Calculated properties

formula & case & theory & remark & net Ir growth per cycle (300 °C) [atoms/nm²] & net Ir growth per cycle (400 °C) [atoms/nm²] \\
\hline
thermal ALD of Ir on Ir(100) from Ir(acac)3, then H2 & doses: 10 Pa for 2 s then 100 Pa for 10 s, with 5 s purges, acac: acetylacetonate & a mean-field microkinetic model on r2SCAN+rVV10//rev-vdW-DF2 (worse than guessing on published processes) & this model missed its lab check; the model has no sink for the precursor's carbon, so any that stays limits growth; saturation is unsure, as dense layers rebuild the surface; self-limited growth & 0.32 & 0.36 \\